DFT results

With LDA, we obtain for the rhombohedral NaNCO(11-20) surface (R3m, rhombohedral) (6.9 Å film) an ionisation energy of 6.5 eV.

With r²SCAN, we obtain for monoclinic Al3Ga2InAs5P (Cm, monoclinic) a formation enthalpy of -0.5 eV per atom.